DFT results

NiAs-type RhTe was studied in r²SCAN+rVV10, where its formation energy per atom equals -0.35 eV atom⁻¹.

Y2ReIr3B4 (space group C2) was studied in GGA-PBE, where its formation energy per atom equals -0.64 eV atom⁻¹.

Within r²SCAN, Mn2Se3 (space group R-3c) is found to have a formation energy per atom of -0.74 eV atom⁻¹.

Within r²SCAN, hexagonal Pd₆GeSbP (space group P-6) is found to have a formation energy per atom of -0.46 eV atom⁻¹.

hexagonal Mn₂Ge₃O₈ (space group P6₃mc) was studied in r²SCAN+U+rVV10, where its formation energy per atom equals -1.93 eV atom⁻¹.

Measurements on FePO4 (phase not stated) find a formation enthalpy of -299.6 kcal/mol (298 K). Within r²SCAN+U, monoclinic FePO₄ (space group Cc) is found to have a formation energy per atom of -2.17 eV atom⁻¹.

orthorhombic MgCuAs (space group Pmmn) was studied in r²SCAN, where its formation energy per atom equals -0.32 eV atom⁻¹.

Within GGA-PBE, tetragonal LiZrFe₄Co₆ (space group P4/mmm) is found to have a formation energy per atom of -0.05 eV atom⁻¹.

orthorhombic BaCdZnBi₂ (space group Pnma) (treated as non-magnetic) was studied in r²SCAN, where its formation energy per atom equals -0.51 eV atom⁻¹.

tetragonal Mg₃Sc₂Si₃O₁₂ (space group I-42d) was studied in r²SCAN, where its formation energy per atom equals -3.25 eV atom⁻¹.

Within r²SCAN, hexagonal SrCaPb (space group P-62m) (treated as non-magnetic) is found to have a formation energy per atom of -0.73 eV atom⁻¹.

RbNbB2O6 (space group Pmn21) was studied in r²SCAN+rVV10, where its formation energy per atom equals -2.73 eV atom⁻¹.

Within r²SCAN, tetragonal EuZn₂Ge₂ (space group I4/mmm) is found to have a formation energy per atom of -0.45 eV atom⁻¹.

Within r²SCAN+rVV10, tetragonal Cs₂SiH₂Br₄ (space group P4/mmm) is found to have a formation energy per atom of -1.13 eV atom⁻¹.

tetragonal Na₂PdI₄ (space group P4/mmm) was studied in r²SCAN+rVV10, where its formation energy per atom equals -0.85 eV atom⁻¹.

tetragonal (NH₄)₂(Br₃)Br (space group P-42m) was studied in r²SCAN+rVV10, where its formation energy per atom equals -0.50 eV atom⁻¹.